Calculated properties

- Zr2Pd3Te10 in No. 2, neutral Te monovacancy (V_Te) (site 5 of 5), 30-atom cell: rVV10 average outward displacement of the defect's nearest neighbors 0.143 Å, maximum atomic displacement in the host lattice 1.152 Å
- CaPd2O4 in No. 88, neutral Ca monovacancy (V_Ca), 28-atom cell: r²SCAN average outward displacement of the defect's nearest neighbors 0.193 Å, maximum atomic displacement in the host lattice 0.268 Å
- BaMnFeAs2 in No. 119, neutral As monovacancy (V_As), 25-atom cell: r²SCAN average outward displacement of the defect's nearest neighbors -0.105 Å, maximum atomic displacement in the host lattice 0.277 Å
- Y4PtAl3 in No. 25, neutral Al antisite on the Pt site (Al_Pt), 32-atom cell: r²SCAN average outward displacement of the defect's nearest neighbors 0.090 Å, maximum atomic displacement in the host lattice 0.141 Å
- RaHfS3 in No. 6, neutral S monovacancy (V_S) (site 1 of 2), 30-atom cell: GGA-PBEsol average outward displacement of the defect's nearest neighbors 0.108 Å, maximum atomic displacement in the host lattice 0.291 Å
- Rh2AgGa2 in No. 127, neutral Ga monovacancy (V_Ga), 30-atom cell: r²SCAN average outward displacement of the defect's nearest neighbors -0.056 Å, maximum atomic displacement in the host lattice 0.159 Å
- BaSrTe2 in R3m, neutral Te vacancy (site 2 of 2), 28-atom cell: r²SCAN average outward displacement of the defect's nearest neighbors 0.084 Å, maximum atomic displacement in the host lattice 0.094 Å
- Ga3Al4PAs6 in Cm, neutral Ga vacancy (next to 4 As), 28-atom cell: r²SCAN average outward displacement of the defect's nearest neighbors -0.150 Å, maximum atomic displacement in the host lattice 0.236 Å